Q: What does DFT-LDA give for cation–anion codoped Pca2₁ HfO₂ (Nb on 3.12% of cation sites, N on 1.56% of anion sites) (at zero stress, single quasirandom Hf₃₁NbO₆₃N supercell without domain walls, tensor axes: 1 long axis, 3 along P (P = 0 in fluorite)) (remark: not checked against measurements)?
A: The elastic constant C44 is 96 GPa, the elastic constant C55 is 102 GPa and the elastic constant C66 is 143 GPa.

Task: estimate the r²SCAN result for cation–anion codoped Pca2₁ HfO₂ (Nb on 12.5% of cation sites, N on 6.25% of anion sites) (at zero stress, single quasirandom Hf₂₈Nb₄O₆₀N₄ supercell without domain walls, tensor axes: 1 long axis, 3 along P (P = 0 in fluorite)) (remark: not checked against measurements).
Answer: elastic constant C44 94 GPa, elastic constant C55 90 GPa and elastic constant C66 133 GPa

Task: estimate the r²SCAN result for the polar Pca2₁ phase of Hf₀.₅Zr₀.₅O₂ with 3.12 cat.% Al and 3.12 cat.% Ta (at zero stress, single quasirandom Hf₁₅Zr₁₅AlTaO₆₄ supercell without domain walls, tensor axes: 1 long axis, 3 along P (P = 0 in fluorite)) (remark: not checked against measurements).
Answer: elastic constant C44 87 GPa, elastic constant C55 81 GPa and elastic constant C66 121 GPa

Q: What does r2SCAN+rVV10 give for Y-substituted polar orthorhombic Hf₀.₅Zr₀.₅O₂ with Y on 6.25% of cation sites and 1.56% of the O sites vacant to compensate it (at zero stress, single quasirandom Hf₁₅Zr₁₅Y₂O₆₃ supercell without domain walls, tensor axes: 1 long axis, 3 along P (P = 0 in fluorite)) (remark: not checked against measurements)?
A: The elastic constant C44 is 87 GPa, the elastic constant C55 is 83 GPa and the elastic constant C66 is 118 GPa.

Q: What does r2SCAN+rVV10 give for Gd-substituted polar orthorhombic Hf₀.₅Zr₀.₅O₂ with Gd on 12.5% of cation sites and 3.12% of the O sites vacant to compensate it ((001)-oriented film, ε = -2% (biaxial), one Hf₁₄Zr₁₄Gd₄O₆₂ special quasirandom structure, monodomain, x1 along the long cell axis, x3 along P referenced to fluorite) (remark: not checked against measurements)?
A: The elastic constant C44 is 77 GPa, the elastic constant C55 is 75 GPa and the elastic constant C66 is 109 GPa.

Task: estimate the DFT-LDA result for HfO₂ in the polar orthorhombic Pca2_1 phase ((101) thin film under -2% epitaxial strain, equal biaxial, single-domain, Cartesian 1 along the longest lattice vector, 3 along +P with fluorite as the zero of polarization) (remark: not checked against measurements).
Answer: elastic constant C44 102 GPa, elastic constant C55 111 GPa and elastic constant C66 157 GPa

Task: estimate the DFT-LDA result for polar orthorhombic (Pca21) HfO2 with Y on 6.25% of the cation sites and Ta on 6.25% of the cation sites (stress-free, one quasi-random Hf28Y2Ta2O64 cell, single domain, axis 1 the long one and 3 along the polarization as counted from fluorite) (remark: not checked against measurements).
Answer: elastic constant C44 94 GPa, elastic constant C55 98 GPa and elastic constant C66 140 GPa

Q: What does HSE give for Be-substituted polar orthorhombic Hf₀.₅Zr₀.₅O₂ with Be on 3.12% of cation sites and 1.56% of the O sites vacant to compensate it (at zero stress, single quasirandom Zr₁₆Hf₁₅BeO₆₃ supercell without domain walls, tensor axes: 1 long axis, 3 along P (P = 0 in fluorite)) (remark: not checked against measurements)?
A: The elastic constant C44 is 88 GPa, the elastic constant C55 is 76 GPa and the elastic constant C66 is 113 GPa.

Task: estimate the DFT-LDA result for charge-compensated Al/Ce co-doped polar orthorhombic Hf₀.₅Zr₀.₅O₂ (Pca2_1) with Al on 6.25% and Ce on 3.12% of cation sites and vacancies on 1.56% of O sites (at zero stress, single quasirandom Zr₁₅Hf₁₄Al₂CeO₆₃ supercell without domain walls, tensor axes: 1 long axis, 3 along P (P = 0 in fluorite)) (remark: not checked against measurements).
Answer: elastic constant C44 77 GPa, elastic constant C55 66 GPa and elastic constant C66 114 GPa

Task: estimate the GGA-PBEsol result for polar orthorhombic (space group No. 29) ZrO₂ with Si on 3.12% of cation sites and uncompensated V_O on 3.12% of the O sublattice (at zero stress, single quasirandom Zr₃₁SiO₆₂ supercell without domain walls, tensor axes: 1 long axis, 3 along P (P = 0 in fluorite)) (remark: not checked against measurements).
Answer: elastic constant C44 80 GPa, elastic constant C55 76 GPa and elastic constant C66 111 GPa

Task: estimate the GGA-PBEsol result for Mn-substituted polar orthorhombic ZrO₂ with Mn on 3.12% of cation sites and 1.56% of the O sites vacant to compensate it (at zero stress, single quasirandom Zr₃₁MnO₆₃ supercell without domain walls, tensor axes: 1 long axis, 3 along P (P = 0 in fluorite)) (remark: not checked against measurements).
Answer: elastic constant C44 75 GPa, elastic constant C55 76 GPa and elastic constant C66 110 GPa

Task: estimate the r²SCAN result for polar orthorhombic (Pca21) ZrO₂ with 12.5% Si on the cation sites, the dopants filling adjacent cation planes in turn, normal to the a axis (zero external stress, Zr₂₈Si₄O₆₄ periodic cell, one domain, index 1 for the long axis and 3 for the polar axis, pointing along P relative to fluorite) (remark: not checked against measurements).
Answer: elastic constant C44 80 GPa, elastic constant C55 60 GPa and elastic constant C66 100 GPa

Q: What does r²SCAN give for polar orthorhombic (Pca21) HfO2 with Tm on 12.5% of the cation sites and compensating vacancies on 3.12% of the O sites (stress-free, one quasi-random Hf28Tm4O62 cell, single domain, axis 1 the long one and 3 along the polarization as counted from fluorite) (remark: not checked against measurements)?
A: The elastic constant C44 is 79 GPa, the elastic constant C55 is 63 GPa and the elastic constant C66 is 105 GPa.

Q: What does DFT-LDA give for 6.25 cat% Sr-doped polar orthorhombic ZrO₂ (Pca21) with charge-compensating vacancies on 3.12% of the oxygen sites and dopants sequentially filling neighboring cation layers perpendicular to the c axis (zero external stress, Zr₃₀Sr₂O₆₂ periodic cell, one domain, index 1 for the long axis and 3 for the polar axis, pointing along P relative to fluorite) (remark: not checked against measurements)?
A: The elastic constant C44 is 73 GPa, the elastic constant C55 is 69 GPa and the elastic constant C66 is 97 GPa.

Task: estimate the r2SCAN+rVV10 result for Sc-substituted polar orthorhombic HfO₂ with Sc on 6.25% of cation sites and 1.56% of the O sites vacant to compensate it ((001)-oriented film, ε = -3% (biaxial), one Hf₃₀Sc₂O₆₃ special quasirandom structure, monodomain, x1 along the long cell axis, x3 along P referenced to fluorite) (remark: not checked against measurements).
Answer: elastic constant C44 96 GPa, elastic constant C55 107 GPa and elastic constant C66 153 GPa

Task: estimate the r2SCAN+rVV10 result for Sr-substituted polar orthorhombic Hf₀.₅Zr₀.₅O₂ with Sr on 3.12% of cation sites and 1.56% of the O sites vacant to compensate it ((111)-oriented film, ε = -2% (biaxial), one Zr₁₆Hf₁₅SrO₆₃ special quasirandom structure, monodomain, x1 along the long cell axis, x3 along P referenced to fluorite) (remark: not checked against measurements).
Answer: elastic constant C44 92 GPa, elastic constant C55 95 GPa and elastic constant C66 127 GPa